When an O atom (bonded to 2 In and 1 Ga; to 2 In, 1 Ga and 1 Zn without the defect; 2.14 Å from the defect) at an O vacancy holding two H (charge +2; as one H on metal and a hydroxyl; the missing O was bonded to 3 Zn; nearest metals Zn at 1.8 Å, Zn at 2.2 Å, Zn at 2.5 Å, Zn at 3.2 Å and In at 3.7 Å) in amorphous InGaZnO₄ quenched at 270 K/ps is calculated with LAK on r²SCAN geometries (remark: such values missed their lab check; a learned potential made the glass), the ¹⁷O quadrupole coupling C_Q (eQV_zz/h) is 3.16 MHz.